| Compound | Symmetry | Theory | Remark | Result |
|---|---|---|---|---|
| HfZrNb2V4Ge4 | I4mm, No. 107 | r2SCAN meta-GGA | - | theoretical density 8.248 g cm⁻³; mean NN distance 2.615 Å; a-axis length 5.150 Å; lattice parameter c 14.42 Å; average distance from the Nb site to its 5 nearest neighbors 2.708 Å |
| Sc2TiGaO | P4/mmm, No. 123 | r2SCAN meta-GGA | - | theoretical density 4.764 g cm⁻³; mean NN distance 2.281 Å; a-axis length 4.402 Å; lattice parameter c 4.020 Å; average distance from the Ga site to its 12 nearest neighbors 3.025 Å |
| HgGaSe2 | R-3m | r2SCAN meta-GGA | - | theoretical density 8.122 g cm⁻³; mean NN distance 2.736 Å; a-axis length 3.867 Å; average distance from the Hg site to its 6 nearest neighbors 2.949 Å |
| BaSi4O9 | C2, No. 5 | r2SCAN meta-GGA | - | theoretical density 4.110 g cm⁻³; mean NN distance 1.708 Å; a-axis length 7.087 Å; b-axis lattice constant 11.32 Å; lattice parameter c 4.319 Å; lattice angle β of the conventional cell 113.3 ° |
| WS3 | Im-3 | r2SCAN meta-GGA | - | theoretical density 6.077 g cm⁻³; mean NN distance 2.354 Å; a-axis length 8.491 Å; average distance from the S site to its 2 nearest neighbors 2.354 Å |
| Co2Al2Ge | P-3m1, No. 164 | r2SCAN meta-GGA | - | theoretical density 6.140 g cm⁻³; mean NN distance 2.409 Å; a-axis length 3.944 Å; lattice parameter c 4.906 Å; average distance from the Al site to its 11 nearest neighbors 2.644 Å |
| VTa3CN3 | P3m1, No. 156 | DFT (PBEsol) | - | theoretical density 13.10 g cm⁻³; mean NN distance 2.168 Å; a-axis length 2.908 Å; lattice parameter c 11.21 Å; average distance from the Ta site to its 6 nearest neighbors 2.208 Å |
| Fe9Zn2Cd | Cmmm, No. 65 | DFT (PBEsol) | doubtful | theoretical density 8.980 g cm⁻³; mean NN distance 2.422 Å; a-axis length 3.552 Å; b-axis lattice constant 10.66 Å; lattice parameter c 7.286 Å; average distance from Zn to its 12 nearest neighbors 2.611 Å |
| Nb5Hf | C2/m, No. 12 | r2SCAN meta-GGA | - | theoretical density 9.534 g cm⁻³; mean NN distance 2.819 Å; a-axis length 10.38 Å; b-axis lattice constant 3.348 Å; lattice parameter c 6.719 Å; lattice angle β of the conventional cell 106.5 ° |
| In3Al2P4Bi | R3m | r2SCAN meta-GGA | - | theoretical density 4.708 g cm⁻³; mean NN distance 2.514 Å; a-axis length 4.175 Å; lattice parameter c 51.26 Å; average distance from the Bi site to its 4 nearest neighbors 2.665 Å |
| Zn3Zr2TiN6 | C2/m | r2SCAN meta-GGA | - | theoretical density 6.306 g cm⁻³; a-axis length 5.435 Å; b-axis lattice constant 9.765 Å; lattice parameter c 5.169 Å; lattice angle β of the conventional cell 101.4 °; average distance from the Zn site to its 6 nearest neighbors 2.328 Å |
| TaMo2N | C2/m | r2SCAN meta-GGA | - | theoretical density 11.88 g cm⁻³; mean NN distance 2.122 Å; a-axis length 8.900 Å; b-axis lattice constant 4.355 Å; lattice parameter c 2.827 Å; lattice angle β of the conventional cell 99.37 ° |
| NaSr2O6I | R-3, No. 148 | r2SCAN meta-GGA | - | theoretical density 5.184 g cm⁻³; mean NN distance 2.050 Å; a-axis length 5.816 Å; lattice parameter c 13.82 Å; average distance from the Na site to its 6 nearest neighbors 2.263 Å |
| In2AsSb | Pmn21, No. 31 | r2SCAN meta-GGA | - | theoretical density 5.575 g cm⁻³; mean NN distance 2.691 Å; a-axis length 4.479 Å; b-axis lattice constant 8.981 Å; lattice parameter c 6.313 Å; average distance from the In site to its 4 nearest neighbors 2.745 Å |
| Cs4Rb2PAs | P-6m2, No. 187 | r2SCAN meta-GGA | - | theoretical density 3.710 g cm⁻³; mean NN distance 3.628 Å; a-axis length 6.073 Å; lattice parameter c 11.33 Å; average distance from the Rb site to its 3 nearest neighbors 3.506 Å |
| Zn5SSe2Te2 | R3m, No. 160 | DFT (PBEsol) | - | theoretical density 6.587 g cm⁻³; mean NN distance 2.640 Å; a-axis length 3.763 Å; lattice parameter c 47.63 Å; average distance from the Zn site to its 6 nearest neighbors 2.695 Å |